With r2SCAN ΔSCF on r2SCAN+rVV10 geometries, we obtain for an O atom (bonded to C, and to Hf of the surface; O-C 1.27 Å, O-surface Hf 2.20 Å) of intact adsorbed dicobalt hexacarbonyl tert-butylacetylene on clean (1̄11) face of HfO₂ in the monoclinic phase (adsorbate coverage of 0.76 per nm²) (remark: its lab check passed, but had no case like this; at best metastable, as a reacted form is lower) an O 1s core ionization energy (relative to the vacuum level of the surface with no adsorbate, calibrated using one experimental peak) of 536.47 eV, an oxygen 1s core-electron binding energy shift (ΔCEBE) from the same level in the substrate of 0.99 eV, an O 1s BE shift from the substrate line (initial-state part only) of 0.44 eV and a final-state term of ΔE_B(O 1s) relative to the substrate peak of 0.55 eV.